Calculated properties

We ran r²SCAN+U on KFePtO4 (Pmmn) and found that its formation energy is -1.39 eV per atom. We ran HSE06 hybrid DFT on AgGa₂Si₂AsP₄ (P1) and found that its lattice thermal conductivity in its best direction at 300 K by the Boltzmann equation in HSE06 is 13.31 W/(m K) and its share of the lattice thermal conductivity in HSE06 at 300 K that is left in grains of 50 nm is 22 %. We ran r²SCAN+U on TiV₂O₄ (Fd3̄m) and found that its density is 4.59 g/cm³ and its energy above competing phases is -3 meV/atom. When Mg₂Cd₄Ge₂Te₃Se₅ (P3m1) is calculated with r2SCAN meta-GGA, the electronic permittivity by r2SCAN is 10.11. When MoGaGe₂ (P4₂/mnm) is calculated with r2SCAN meta-GGA, the bulk modulus is 118 GPa. In experiments on BP (F-43m), the band gap is 2.0 eV (298 K). When zinc-blende BP (F-43m) is calculated with DD-r²SCANH, the calculated band gap is 1.99 eV. We ran r2SCAN meta-GGA on BaCaPCl(101̄7) surface (R3m) and found that its surface energy is 0.41 J/m². We ran GGA-PBEsol on HfTi₂Mo (F4̄3m) and found that its density is 8.99 g/cm³, its energy above competing phases is 123 meV/atom and its states at Fermi level is 1.91 per eV per atom. We ran r²SCAN+rVV10 on ThBiSb (P4/nmm) and found that its bulk modulus is 75 GPa. When Cs₄BiSb₃ (P1̄) is calculated with Boltzmann equation in r²SCAN, the share of the lattice thermal conductivity that is tunnelling between modes at 300 K by the Boltzmann equation in r2SCAN is 21.00 %, the ratio of the best direction's lattice thermal conductivity to the worst's at 300 K by the Boltzmann equation in r2SCAN is 1.75, the lattice thermal conductivity in its worst direction at 300 K by the Boltzmann equation in r2SCAN is 0.25 W/(m K), the mean width of the phonons, as a share of their frequency, at 300 K by the Boltzmann equation in r2SCAN is 5.00 % and the mean lattice thermal conductivity in r2SCAN at 300 K is 0.34 W/(m K). We ran rev-vdW-DF2 on Ga₂As₂Te₅ (P3̄m1) and found that its net magnetic moment is 0.00 μB per atom. When MnSi₃P₅ (P1) is calculated with r2SCAN meta-GGA, the density is 3.40 g/cm³ and the cohesive energy is 3.99 eV/atom. When NdAsSe (Pnma) is calculated with r²SCAN+rVV10, the shear modulus is 51 GPa and the Young's modulus is 127 GPa. We ran Boltzmann equation in PET-MAD, on a structure that the potential relaxed and DFT didn't on Ac2Si2O7 (P-1) (temperature: 300) and found that its mean lattice thermal conductivity at 300 K by the Boltzmann equation in a learned potential is 1.19 W/(m K), its lattice thermal conductivity in its best direction at 300 K by the Boltzmann equation in a learned potential is 1.35 W/(m K), its lattice thermal conductivity in its worst direction at 300 K by the Boltzmann equation in a learned potential is 0.97 W/(m K), its ratio of the best direction's lattice thermal conductivity to the worst's at 300 K by the Boltzmann equation in a learned potential is 1.39, its mean lattice thermal conductivity with one isotope of each element at 300 K by the Boltzmann equation in a learned potential is 1.20 W/(m K) and its mean width of the phonons, as a share of their frequency, at 300 K by the Boltzmann equation in a learned potential is 2.70 %. When AlWSiON₃ (P3m1) is calculated with r2SCAN meta-GGA, the bulk modulus is 98 GPa. We ran an optimally tuned hybrid with spin-orbit coupling on GaAlGeSiAs₂ (P3m1) and found that its calculated band gap is 1.59 eV. When ZnSi₄C₃N₂ (I4̄m2) is calculated with r2SCAN meta-GGA, the formation energy is -0.51 eV per atom. When HgCdTe2 (F-43m) is calculated with r²SCAN+rVV10, the net magnetic moment is 0.00 μB per atom. When Ta₃Ge (P4₂/n) is calculated with GGA-PBEsol, the formation energy is -0.32 eV per atom. We ran r²SCANh on LiZnAlP₂ (I2₁2₁2₁) and found that its static dielectric constant is 11.4. We ran DFT-LDA on Ti₃TlN(3 1 0) surface (Pm3̄m) and found that its work function is 3.84 eV. We ran r2SCAN meta-GGA on LaFe6Ni2TlSb24 (R-3) and found that its formation energy is -0.10 eV per atom. We ran HSE06 hybrid DFT on GaAl₂As₃ (Cmc2₁) and found that its calculated band gap is 2.02 eV. We ran Boltzmann equation in PET-OMat, on a structure that the potential relaxed and DFT didn't on CaMo₂O₄ (Pnma) (temperature: 300) and found that its mean lattice thermal conductivity at 300 K by the Boltzmann equation in a learned potential is 6.88 W/(m K), its lattice thermal conductivity in its best direction at 300 K by the Boltzmann equation in a learned potential is 12.31 W/(m K), its lattice thermal conductivity in its worst direction at 300 K by the Boltzmann equation in a learned potential is 3.28 W/(m K), its ratio of the best direction's lattice thermal conductivity to the worst's at 300 K by the Boltzmann equation in a learned potential is 3.76, its mean lattice thermal conductivity with one isotope of each element at 300 K by the Boltzmann equation in a learned potential is 7.01 W/(m K) and its mean width of the phonons, as a share of their frequency, at 300 K by the Boltzmann equation in a learned potential is 1.70 %.